harmonic transition-state theory on optB88-vdW//rev-vdW-DF2 predicts that the reaction RuCp(CO)2* → RuCp(CO)* + CO* on Ru(10-11) (remark: the same calculation in rev-vdW-DF2 missed its lab check on barriers) has a log10 of the forward rate constant in s⁻¹ (200 °C) of 11.8, a log10 of the forward rate constant in s⁻¹ (300 °C) of 12.1, a log10 of the forward rate constant in s⁻¹ (400 °C) of 12.3 and a log10 of the backward rate constant in s⁻¹ (300 °C, per site at unit coverages) of 7.6.
scalar-relativistic MP2 predicts that an isolated pair of neutral In and Lu atoms (lowest electronic state found, head-on collision, by centre-of-mass energy) (remark: not checked against measurements) has a distance of closest approach (at 1 eV) of 2.205 Å, a distance of closest approach (at 3 eV) of 2.058 Å, a distance of closest approach (at 10 eV) of 1.803 Å, a distance of closest approach (at 30 eV) of 1.524 Å and a distance of closest approach (at 100 eV) of 1.221 Å.